crystal & space group & method & mixing energy relative to MgHg2S3 and MgHg2Se3 in the Imm2 structure [meV per atom] \\
\hline
Mg2Hg4Se3S3 & No. 1 & SOGGA & -4.285 \\